ceria (cerium dioxide), Ru_{i} center | DD-RSH-CAM | E_ZPL (hole capture, initial charge +2) 2.64 eV | E_rel (h⁺ capture at q = +2) 0.77 eV | mean phonon energy ħω for hole capture at q = +2 62 meV | lower-bound Huang-Rhys factor for capture of a hole by the defect with charge +2 12.5 | crossing-point barrier for nonradiative multiphonon hole capture by the center in charge state +2 1.12 eV | emission maximum assuming radiative hole capture by a center of charge +2 1.86 eV
Ni0.75Mg1.25V2O7 (P21/c), random alloy | r²SCAN+U | formation enthalpy -2.4 eV per atom
hexagonal Hf2N2Se (P63/mmc, #194), V_{N} center | r²SCAN with HSE06 band edges (remark: further charges may be stable) | no. of unpaired electrons for defect charge +3 0.00 | no. of unpaired electrons for defect charge +2 1 | no. of unpaired electrons for defect charge +1 0.00
orthorhombic CeSi2P6 (110) (Cmc21, #36), top layer P, then 2 P, CeSiP, SiP, P, Ce and P | r2SCAN | vacuum work function 5.0 eV